DFT results

crystal; symmetry; case; method; result
Al1 Au2 Y1; #225; on the lattice of ZrAu2Al; DFT (r2SCAN); "average distance from each atom to its closest neighbor 2.862 angstrom; average distance from the Y site to its 8 nearest neighbors 2.862 angstrom"
Co1 Ir1 Nb1 Ru1; #47; -1.6% biaxial strain in the (001) plane; MACE-MPA-0 (machine-learned potential); volume per atom 13.9 Å^3/atom
CaCu2Au3; P6/mmm; -; DFT (PBEsol); "elastic stiffness coefficient c33 202.0 GPa; elastic stiffness coefficient c44 44.40 GPa; directionally averaged bare plasma frequency 5.598 eV; in-plane Drude plasma frequency 4.657 eV; Drude plasma energy ħω_p along the c axis 7.115 eV; orientation-averaged ρλ product 13.18 10⁻¹⁶ Ω m²"
C2 Ga2 Ta1 Ti3; #156; -; DFT (PBEsol); ΔH_f -0.80 eV/atom
Al1 Co2 Si1; #225; +1.6% biaxial strain in the (110) plane; DFT (r2SCAN); minimum optical phonon frequency ω_min at the Γ point (imaginary modes negative) 232.8 cm-1
Al2 B2 Ga1 N5; #160; -; DFT (r2SCAN); minimum optical phonon frequency ω_min at the Γ point (imaginary modes negative) 116.9 cm-1
Au1 Cu2 Mg1; #123; -; PET-OMAD-S (machine-learned potential); minimum optical phonon frequency ω_min at the Γ point (imaginary modes negative) 119.2 cm-1
Ag1 Cu1 Zr2; #99; on the lattice of Ti2AgCu; DFT (r2SCAN); "in-plane ρ_0 × λ (⊥ c) 9.826 10⁻¹⁶ Ω m²; c-axis resistivity–mean free path product 11.88 10⁻¹⁶ Ω m²"